Crystal	Space group	Theory	Remark	Formation energy from the elements [eV atom⁻¹]
Ti2CrN	R-3m	r2SCAN-L	doubtful: it includes the strain energy of another functional's geometry	-0.84